Computed values

bare silicon (100) with p(2×2) dimer buckling, one impact of a neutral 50 eV Ar atom, incident at 30° from the normal, on a line that passes 0.69 Å from Si at the top and 1.27 Å from Si 1.4 Å below the top, slab at 0 K, depths below the host's highest atom, negative above it; r2SCAN molecular dynamics (remark: one trajectory, not a mean); kinetic energy of the projectile (at 0.8 fs) 50.01 eV; kinetic energy of the projectile (at 5 fs) 49.86 eV; kinetic energy of the projectile (at 9.2 fs) 48.95 eV; kinetic energy of the projectile (at 13.5 fs) 45.86 eV; kinetic energy of the projectile (at 18.1 fs) 31.20 eV; kinetic energy of the projectile (at 19.1 fs) 25.79 eV